Calculated properties

compound, case, method, remark, thermochemical threshold Eth(0 K) [eV]
gas-phase dissociative ionization e⁻ + AlMe2(O2CH) → AlMe2 + O2CH⁺ (rearranged) + 2 e⁻, -, PBE0-D3(BJ)//ωB97X-D3(BJ), not checked against measurements, 13.40
EI fragmentation pathway GeS + e⁻ → Ge⁺ + S + 2e⁻ (gas phase), -, r2SCAN-D4//ωB97X-D3(BJ), not checked against measurements, 13.65
the gas-phase ion-pair formation e⁻ + Ru(PH3) → Ru⁻ + PH3⁺ + e⁻, -, CCSD(T)//ωB97X-D3(BJ), "not checked against measurements; a species has a lower, rearranged form; an atom's spin-orbit lowering may be too small", 9.93
gas-phase dissociative electron attachment e⁻ + HfCp2Me → HfCpMe + Cp⁻, -, r2SCAN-D4//ωB97X-D3(BJ), not checked against measurements, 2.96
gas-phase ion-pair formation e⁻ + BH(OMe)2 → BH(OMe)⁺ + OCH3⁻ + e⁻, -, B2GP-PLYP-D3(BJ)//ωB97X-D3(BJ), not checked against measurements, 10.55
the gas-phase dissociative electron attachment e⁻ + Se(CF3) → Se + CF3⁻, -, PBE0-D3(BJ)//ωB97X-D3(BJ), not checked against measurements, 1.10
gas-phase dissociative ionization e⁻ + RhCp(PF3) → RhCp + PF3⁺ + 2 e⁻, -, ωB97M-V//ωB97X-D3(BJ), not checked against measurements; a ground state's spin is unsure, 13.15
gas-phase dissociative electron attachment e⁻ + BEtCl → BCl + C2H5⁻, -, r2SCAN-D4//ωB97X-D3(BJ), not checked against measurements, 3.25
gas-phase dissociative electron attachment e⁻ + SnMe(OH)2 → SnMe(OH)⁻ + OH, -, B2GP-PLYP-D3(BJ)//ωB97X-D3(BJ), not checked against measurements, 1.80
the gas-phase dissociative electron attachment e⁻ + AsO2I → AsOI + O⁻, -, r2SCAN-D4//ωB97X-D3(BJ), not checked against measurements, 1.63
gas-phase dissociative ionization e⁻ + ZnMe2(thf) → ZnMe(thf)⁺ + CH3 + 2 e⁻, thf: tetrahydrofuran, PBE0-D3(BJ)//ωB97X-D3(BJ), not checked against measurements, 8.00
"gas-phase electron–MoI2 collision process yielding the MoI⁺ fragment ion, a neutral I atom and 2 free electrons", -, B2GP-PLYP-D3(BJ)//ωB97X-D3(BJ), "not checked against measurements; includes a large, rough spin-orbit shift", 10.42
"gas-phase electron–C2HCl3 collision process yielding the CCl2CCl⁺ fragment ion, a neutral H atom and 2 free electrons", parent molecule: trichloroethylene, ωB97M-V//ωB97X-D3(BJ), -, 13.40
reaction SnH3(OH)(g) + e⁻ → SnH3(g) + OH⁺(g) + 2e⁻, -, PBE0-D3(BJ)//ωB97X-D3(BJ), not checked against measurements, 16.66
ion-pair production in the gas phase (e + SiHF2Br → SiF2Br⁺ + H⁻ + e), -, CCSD(T)//ωB97X-D3(BJ), not checked against measurements, 11.73
the gas-phase dissociative ionization e⁻ + WF2Cl → WFCl + F⁺ + 2 e⁻, -, CCSD(T)//ωB97X-D3(BJ), not checked against measurements; a ground state's spin is unsure, 22.78